DFT results

| Formula | Symmetry | Theory | V/N [Å3/atom] |
|---|---|---|---|
| Ge$_3$Sn$_3$C$_2$ | R3m | PBE | 20.6 |
| SnSrTi2O6 | P4mm | PBE | 13.4 |